Calculated properties

Calculations on Cu on Ti's site in anatase TiO2 (I41/amd) (charge -1, spin 1, about D2d symmetry, nucleus: Cu with 6 O at 1.96 to 1.99 Å, part of the defect and with the most spin) with r2SCAN on HSE06 geometries (remark: not checked against measurements) yield a ⁶³Cu quadrupole coupling constant C_Q of 7.90 MHz.